- ordered CdW0.5Mo0.5O4 (space group P2, #3): MACE-MPA-0 (machine-learned potential) (remark: without LO-TO splitting) top zone-centre optical mode 827 cm⁻¹